Task: estimate the DD-r2SCAN result for the F_O-V_O complex in α-quartz silica (space group P3221) (lowest-energy configuration for each charge state) (remark: not checked against measurements).
Answer: relaxation volume (charge 0) 0.1 Å³

Q: What does DFT (r2SCAN) give for H_i in indium phosphide (in the lowest-energy configuration along its migration path) (remark: this method missed its lab check)?
A: The relaxation volume (charge +1, Fermi level at the valence band top) is 14.1 Å³ and the relaxation volume (charge +1, Fermi level at the conduction band bottom) is 27.8 Å³.

Q: What does hybrid DFT (HSE06) give for the H_i-H_i complex in zinc selenide (lowest-energy configuration for each charge state) (remark: the pair may not be bound; not checked against measurements)?
A: The relaxation volume (charge +2, Fermi level at the valence band top) is 33.8 Å³, the relaxation volume (charge +2, Fermi level at the conduction band bottom) is 57.0 Å³, the slope of the formation energy with tensile biaxial strain in the (001) plane (charge +2, Fermi level at the valence band top, minimum over orientations) is -123 meV/%, the slope of the formation energy with tensile biaxial strain in the (001) plane (charge +2, Fermi level at the valence band top, maximum over orientations) is -90 meV/%, the slope of the formation energy with tensile strain under uniaxial stress along [110] (charge +2, Fermi level at the valence band top, minimum over orientations) is -81 meV/% and the slope of the formation energy with tensile strain under uniaxial stress along [110] (charge +2, Fermi level at the valence band top, maximum over orientations) is -40 meV/%.

Q: What does DFT (r2SCAN) give for Hf_Al in Al3Hf (space group I4/mmm) (Al 2b site, D0_22 structure)?
A: The relaxation volume (256-site supercell) is 8.1 Å³, the distance from the defect atom to the nearest Hf atom is 2.89 Å and the Bader charge of the Hf defect atom is 0.52 e.

Q: What does DD-r2SCAN give for the Al_Si-O_i complex in beta-silicon nitride (space group P63/m) (lowest-energy configuration for each charge state) (remark: not checked against measurements)?
A: The relaxation volume (charge 0) is 6.7 Å³.

Q: What does DFT (PBEsol) give for Ga_i in HZO (space group Pc) (ordered phase of the alloy, lowest-energy point on the hopping path) (remark: a rival form or path lies close; not checked against measurements)?
A: The relaxation volume (charge +3, Fermi level at the valence band top) is 16.8 Å³ and the relaxation volume (charge +3, Fermi level at the conduction band bottom) is 23.6 Å³.

Task: estimate the DFT (r2SCAN) result for P_i in nickel monoaluminide (space group Pm-3m) (P at its preferred site, with 4 Ni and 4 Al in its coordination shell) (remark: rough, from a coarse k-mesh).
Answer: relaxation volume 23.2 Å³

Task: estimate the DD-r2SCAN result for interstitial F next to interstitial H in InGaZnO4 (space group P2/m) (with its cations ordered, in its lowest form at each charge) (remark: not checked against measurements).
Answer: relaxation volume (charge 0) 12.0 Å³, slope of the formation energy with tensile biaxial strain in the (001) plane (charge 0) -258 meV/% and slope of the formation energy with tensile strain under uniaxial stress along [100] (charge 0) -74 meV/%